r2SCANh run on Li₅CuO₄ in C2/m finished: total magnetic moment per atom = 0.00 μB/atom
r2SCAN+U run on Li4Fe5(PO4)6 in Pc finished: calculated smallest direct gap = 1.47 eV